Calculated properties

formula & space group & functional & result \\
\hline
Co$_{2}$Mn$_{2}$As$_{2}$N & I4/mmm, no. 139 & r²SCAN & volumetric mass density 6.88 g/cm³; cohesive energy (E$_{coh}$) 3.98 eV/atom; electronic density of states at the Fermi level N(E$_{F}$) 0.361 per eV per atom \\
Li$_{2}$SiTeO$_{6}$ & P-31c, no. 163 & r2SCAN+rVV10 & volumetric mass density 4.57 g/cm³; energy above the convex hull of competing phases 5 meV atom⁻¹; cohesive energy (E$_{coh}$) 4.89 eV/atom \\
AlMo4S8 & F-43m & r²SCAN & volumetric mass density 4.73 g/cm³; energy above the convex hull of competing phases -26 meV atom⁻¹; cohesive energy (E$_{coh}$) 4.83 eV/atom \\
Mn$_{3}$Sr$_{2}$O$_{8}$ & R-3m, no. 166 & r²SCAN & volumetric mass density 4.75 g/cm³; energy above the convex hull of competing phases 90 meV atom⁻¹; cohesive energy (E$_{coh}$) 5.17 eV/atom \\
Ba3(O2)F4 & C2/m & r2SCAN+rVV10 & volumetric mass density 5.24 g/cm³; energy above the convex hull of competing phases 18 meV atom⁻¹; cohesive energy (E$_{coh}$) 5.29 eV/atom \\
double perovskite TaCrSr$_{2}$O$_{6}$ & - & r²SCAN & volumetric mass density 6.83 g/cm³; cohesive energy (E$_{coh}$) 6.36 eV/atom \\
cubic ZrMgF$_{6}$ & - & r²SCAN & volumetric mass density 3.00 g/cm³; energy above the convex hull of competing phases -3 meV atom⁻¹; cohesive energy (E$_{coh}$) 5.55 eV/atom \\
Ir$_{4}$La$_{3}$Si$_{3}$ & Cmcm, no. 63 & PBE & volumetric mass density 10.17 g/cm³; energy above the convex hull of competing phases 53 meV atom⁻¹; cohesive energy (E$_{coh}$) 6.50 eV/atom; electronic density of states at the Fermi level N(E$_{F}$) 0.65 per eV per atom \\
Ti$_{3}$CO$_{2}$ & Immm, no. 71 & PBE & volumetric mass density 5.16 g/cm³; energy above the convex hull of competing phases -17 meV atom⁻¹; cohesive energy (E$_{coh}$) 6.97 eV/atom; electronic density of states at the Fermi level N(E$_{F}$) 0.47 per eV per atom \\
FeLi$_{3}$N$_{2}$ & I-42d, no. 122 & r2SCAN+rVV10 & volumetric mass density 3.24 g/cm³; cohesive energy (E$_{coh}$) 3.79 eV/atom \\
MnLi$_{2}$N$_{2}$ & I-4, no. 82 & r2SCAN+rVV10 & volumetric mass density 3.20 g/cm³; energy above the convex hull of competing phases 64 meV atom⁻¹; cohesive energy (E$_{coh}$) 3.87 eV/atom; electronic density of states at the Fermi level N(E$_{F}$) 0.15 per eV per atom \\
Ca2Mn2Ni15 & R-3m & r²SCAN & volumetric mass density 7.37 g/cm³; energy above the convex hull of competing phases 33 meV atom⁻¹; cohesive energy (E$_{coh}$) 4.33 eV/atom; electronic density of states at the Fermi level N(E$_{F}$) 0.94 per eV per atom \\